(001) SrZn surface (Pnma), 15.5 Å film | r2SCAN meta-GGA | surface energy 0.55 J/m^2
ordered HfS1.25Se0.25Te0.5 (Pm), two-dimensional crystal, 2 layers | r2SCAN+D3(BJ) | cleavage energy Ecl 0.31 J/m^2
ZrCoNiSn (F-43m) | DFT (PBEsol) | elastic stiffness c44 65.30 GPa | VRH Poisson's ratio 0.367 | longitudinal sound velocity vl (polycrystalline) 5.132 km s⁻¹ | aggregate shear-wave velocity VS 2.355 km s⁻¹ | ΘD (elastic) 320.8 K
InAsS4 (I-4), Ga dopant on an In site, 1 in 5 | vdW-DF-C09 (remark: doubtful: it includes the strain energy of another functional's geometry) | ΔE_sub -0.36 eV
Co8Li3ZnGe4 (I4/mmm) | BEEF-vdW (remark: doubtful: it includes the strain energy of another functional's geometry) | E_f -0.03 eV/atom
(010) SrYCuSe3 surface (P2_1/m), 8.1 Å film | HSE06 hybrid DFT | nearest-neighbor distance averaged over all atoms 2.618 Å | slab thickness between the outermost nuclei 7.401 Å | shortest nearest-neighbor distance 2.359 Å
Y2N (R-3m), (11-20) surface, 8.7 Å film | DFT (PBEsol) | work function φ 3.06 eV
Zr3Pd2Al (P4/mmm), Y dopant on a Zr site (next to 4 Al, 4 Pd and 4 Zr), 1 in 12 | r2SCAN+SOC (remark: doubtful: it includes the strain energy of another functional's geometry) | ΔE_sub 0.23 eV
RbMgSbBr6 (P312) | PBEsol+D3(BJ) | computed largest gap near EF 2.971 eV | computed gap between the highest occupied and lowest unoccupied levels 2.971 eV
(001) Ca2CdSb2 surface (Pnma), 8.7 Å film | DFT (PBEsol) | computed Eg (direct) 0.303 eV
Ti8Al2C3NO2 (Cm) | MACE-MPA-0 (machine-learned potential) | E_f -1.38 eV/atom
(100) Rh4Pt5 surface (I4/mmm), 8.2 Å film | r2SCAN+D3(BJ)-ATM | work function φ 4.77 eV
Cu2ZnSiS2Te2 (C2), As dopant on a S site, 1 in 8 | r2SCAN+D3(BJ) (remark: doubtful) | ΔE_sub 1.42 eV
Hf5ZrC3N3 (P3m1), neutral Hf vacancy (site 1 of 5), 36-atom cell, from the pure elements | PET-OMat-S (machine-learned potential) | defect formation energy 5.46 eV
ZrTa2MoS8 (Pmm2) | r2SCAN+D3(BJ) (remark: doubtful: two programs disagree under rVV10) | net spin moment 0.08 μB/atom
(100) VMoRu surface (P4/nmm), 6.0 Å film | HSE06 hybrid DFT (remark: doubtful: it includes the strain energy of another functional's geometry) | surface energy 3.16 J/m^2
ZrTeS4 (C2/m), sheet, 1 layer | HSE06+D3 | cleavage energy Ecl 0.22 J/m^2
Ti2Si2MoC5 (R3m), Sb dopant on a Si site (site 2 of 2), 1 in 8 | HSE06 hybrid DFT (remark: doubtful: it includes the strain energy of another functional's geometry) | ΔE_sub 2.35 eV
ordered NiSe0.5S1.5, P dopant on a Se site in a sheet, 1 in 6 | GAM | work function φ 5.50 eV
ordered HfS1.5Te0.5 (Pm), two-dimensional crystal, 1 layer | r2SCAN+rVV10 | EA 4.95 eV
TaNb6Pd (I4/mmm), neutral Nb-on-Pd antisite, 32-atom cell | DFT (PBEsol) | mean density of states in a window of roughly ±0.4 eV centred on EF 0.963 states/eV per atom
ZrMn6GaGe5 (P-6m2), Al dopant on a Ge site (site 4 of 4), 1 in 15 | BEEF-vdW | mean density of states in a window of roughly ±0.4 eV centred on EF 0.624 states/eV per atom | spin polarization near EF 16.39 % | net spin magnetic moment per cell 35.07 μB | highest spin magnetic moment among all atomic sites 2.159 μB
Cd6S5Se (P1), As substituting for S (site 2 of 3), 1 in 15 | r2SCAN+rVV10 | ΔE_sub 2.59 eV
(11-20) SrPtGa surface (P-6m2), 10.8 Å film | DFT (PBEsol) (remark: doubtful) | mean density of states in a window of roughly ±0.2 eV centred on EF 0.487 states/eV per atom